Simulation summary

hexagonal ordered W0.5Mo0.5S2 (space group P-6m2), -1% [11-20] uniaxial strain / PET-OMAD-S+D3(BJ) (machine-learned potential) (remark: without LO-TO splitting) / highest optical phonon frequency at Γ: 471 cm⁻¹
Ag2Au (space group I4/mmm) / PET-OMat-S (machine-learned potential) (remark: without LO-TO splitting) / highest optical phonon frequency at Γ: 144 cm⁻¹
monoclinic Co3Ag2Cu (space group C2/m) / EAM (force field) (remark: without LO-TO splitting) / highest optical phonon frequency at Γ: 259 cm⁻¹
Ga3Al3P2Sb4 (space group P3m1), -0.75% uniaxial strain along [11-20] / DFT (PBEsol) (remark: without LO-TO splitting) / highest optical phonon frequency at Γ: 413 cm⁻¹
D022 tantalum trialuminide, under biaxial strain of +2% in the (001) plane / HISS+SOC (remark: without LO-TO splitting) / highest optical phonon frequency at Γ: 345 cm⁻¹
tetragonal ordered Hg0.5Zn0.5Te (space group I-42d), P = 1.5 GPa / Stillinger-Weber (force field) (remark: without LO-TO splitting) / highest optical phonon frequency at Γ: 271 cm⁻¹
cubic WMn2 (space group Fd-3m) / r2SCAN meta-GGA (remark: without LO-TO splitting) / highest optical phonon frequency at Γ: 285 cm⁻¹
Cu2SbTe (space group Amm2) / DFT (PBEsol) (remark: without LO-TO splitting) / highest optical phonon frequency at Γ: 231 cm⁻¹
Pb4GeS4Se (space group R3m) / r2SCAN meta-GGA (remark: without LO-TO splitting) / highest optical phonon frequency at Γ: 240 cm⁻¹
tetragonal AlGe2Sb (space group I-42d), under biaxial strain of +1.6% in the (001) plane, other dimensions fixed / DFT (PBEsol) (remark: without LO-TO splitting) / highest optical phonon frequency at Γ: 343 cm⁻¹
SnZnSe2 (space group R3m) / DFT-LDA (remark: without LO-TO splitting) / highest optical phonon frequency at Γ: 251 cm⁻¹
orthorhombic ordered BaTe0.2Se0.8 (space group Immm) / MACE-MPA-0 (machine-learned potential) (remark: without LO-TO splitting) / highest optical phonon frequency at Γ: 147 cm⁻¹
Pt2Ge2TeS (space group P21), at 5 GPa / PET-OMAD-S (machine-learned potential) (remark: without LO-TO splitting) / highest optical phonon frequency at Γ: 309 cm⁻¹
cubic Cs2LiSb (space group F-43m) / MACE-MPA-0 (machine-learned potential) (remark: without LO-TO splitting) / highest optical phonon frequency at Γ: 137 cm⁻¹
tetragonal Ga2MoWO8F2 (space group P-4m2), +1.6% [100] uniaxial strain / DFT (PBEsol) (remark: without LO-TO splitting) / highest optical phonon frequency at Γ: 996 cm⁻¹
Zr4FePd (space group P4/mmm) / r2SCAN meta-GGA (remark: without LO-TO splitting) / highest optical phonon frequency at Γ: 213 cm⁻¹